Task: estimate the r2SCAN+rVV10 result for Sc2InCl2F5 (P4/mmm).
Answer: magnetization M 0.00 μ_B/atom

Q: What does r2SCAN+rVV10 give for InNbMo2S6 (P-62m)?
A: The mass of sulfur liberated in step 1 relative to initial sample mass is 21.7 %.

Task: estimate the r2SCAN result for MnGeN2 (I-42d).
Answer: maximum altermagnetic spin splitting 0.14 eV and energy of the lowest non-altermagnetic order relative to the lowest altermagnetic order 55.1 meV per magnetic atom

Task: estimate the r2SCAN result for BaSrCd4 (Imm2).
Answer: calculated band-gap energy 0.00 eV

Task: estimate the HSE06 result for CsRb2KS4 (C2).
Answer: calculated band-gap energy 3.07 eV

Q: What does PBE give for ScCo4B4 (P42/nmc)?
A: The density ρ is 6.44 g/cc, the formation energy with respect to competing phases is 5 meV per atom, the cohesive energy is 5.98 eV per atom and the DOS(E_F) is 0.64 per eV per atom.

Q: What does HSE06 give for CsCa2Br5 (I4/mcm)?
A: The calculated band-gap energy is 5.41 eV.

Q: What does r2SCAN+U give for ScCr2F7 (C2/m)?
A: The largest local moment is 2.95 Bohr magnetons, the magnetization is 0.00 T and the FM stabilisation energy against the most favourable competing order is -100 meV per magnetic atom.

Q: What does r2SCAN give for RaFe4S7 (P1)?
A: The largest local moment is 3.41 Bohr magnetons, the magnetization is 0.00 T and the FM stabilisation energy against the most favourable competing order is -476 meV per magnetic atom.

Q: What does r2SCAN give for Rb2AuSn (P-4m2)?
A: The calculated band-gap energy is 1.06 eV.

Q: What does r2SCAN+U give for Y2ZnMnO6 (P21/c)?
A: The density ρ is 5.95 g/cc and the formation energy with respect to competing phases is -7 meV per atom.

Task: estimate the r2SCAN result for VCoP2 (P-3m1) (no spin).
Answer: E_f -0.67 eV per atom